{"formula": "gaseous SeS2⁺", "case": "doublet, rearranged, cation of: selenium disulfide", "xc": "ωB97X-D3(BJ)", "shortest Se-S distance [Å]": 2.222, "S-Se-S angle [degrees]": 52}